DFT results

## ALD surface step HI* + Cl* → HCl* + I* on Mo(110) with 8.9 nm⁻² of preadsorbed Cl, surface cell area 1.12 nm²
RPBE//rev-vdW-DF2 results
barrier height from the separately adsorbed reactants: 0.92 eV

## reaction CCHO* + O* → CCO* + OH* on the Ir(211) surface
RPBE//rev-vdW-DF2 results
barrier height from the separately adsorbed reactants: 1.44 eV

## reaction Ru(Me-amd)* + H* → Ru* + HMe-amd* on Ru(0001), HMe-amd: N,N'-dimethylacetamidine, Me-amd: N,N'-dimethylacetamidinate
optB88-vdW//rev-vdW-DF2 results
remark: the same calculation in rev-vdW-DF2 missed its lab check; the saddle is only one stage's, and another may be higher; DFT didn't follow the whole path
barrier height from the separately adsorbed reactants: 1.20 eV

## reaction MoCl5* + SiH3* → MoCl4* + SiH3Cl* on Si-terminated hexagonal MoSi2(10-11)
optB88-vdW//rev-vdW-DF2 results
remark: the same calculation in rev-vdW-DF2 missed its lab check; the surface itself rearranges; close to its periodic image, so may depend on the cell's size; only an estimate, as no saddle converged
barrier height from the separately adsorbed reactants: 1.28 eV

## elementary step Al(N(CH3)2)2* + TiCl4* → Al(N(CH3)2)2Cl* + TiCl3* on γ-TiAl(110) with Al termination
rev-vdW-DF2 results
remark: this method missed its lab check; the program warned about an electronic state; close to its periodic image, so may depend on the cell's size; a lower minimum lies just before the saddle
barrier height from the separately adsorbed reactants: 0.44 eV

## reaction Rh(EtCp)* + H* → Rh* + EtCpH* on Rh(211), EtCpH: 1-ethylcyclopentadiene
optB88-vdW//rev-vdW-DF2 results
remark: the same calculation in rev-vdW-DF2 missed its lab check; the saddle is only one stage's, and another may be higher; DFT didn't follow the whole path; the saddle is mainly another motion than the bond's breaking
barrier height from the separately adsorbed reactants: 1.08 eV

## the reaction H2* + F* → HF* + H* on Al/Ir-terminated IrAl(110)
r2SCAN+rVV10//rev-vdW-DF2 results
remark: the same calculation in rev-vdW-DF2 missed its lab check; only an estimate, as no saddle converged; the top lies below the separated reactants or products
barrier height from the separately adsorbed reactants: -0.25 eV

## reaction CH2* + O* → CH* + OH* on the Pt(111) surface
optB88-vdW//rev-vdW-DF2 results
remark: the same calculation in rev-vdW-DF2 missed its lab check
barrier height from the separately adsorbed reactants: 1.43 eV